a Si dangling bond (backed by three Si) with added F near the interface of HfO2/SiO2 on Si(001) (model 2) (0.8 Å beneath the top (001) surface of Si in contact with SiO$_{2}$, interface 1) was studied in DFT-HSE06 (remark: one site in one model; shallow levels aren't counted; a lower structure may be missing), where its Fermi-level-independent charge state within the band gap of Si equals 0.00 e.

B on Si's site near the interface of SiO2 on Si(001) (model 2) (2.8 Å into the Si from interface 1) was studied in TASK (remark: one site in one model; shallow levels aren't counted; includes a wider rearrangement of the stack), where its Fermi-level-independent charge state within the band gap of Si equals -1 e.